Simulation summary

Crystal  System  Functional  Remark  O 1s XPS binding energy referred to the vacuum level of the surface before adsorption and calibrated to a single measured peak [eV]  Oxygen 1s core-electron binding energy shift (ΔCEBE) from the same level in the substrate [eV]
silanol-terminated SiO2 (α-cristobalite, (101) face) with 4.9 single ≡Si–OH sites per nm²  O atom (in C6H20GeHfN3O3; bonded to H and Ge; donating an H bond to N; one of 2 alike) of the adsorbed product of the step Ge-O-H* + Hf(NMe2)4 → Ge-O-Hf(NMe2)3* + HNMe2 (earlier: GeCl4 binds at O-H and loses Cl as HCl, then H2O replaces the grafted group's Cl with OH, releasing HCl (three times)), 0.61 nm⁻² coverage  HSE06 ΔSCF on r²SCAN+rVV10 geometries  its lab check passed, but had no case like this; the product may have lower forms  537.19  -0.76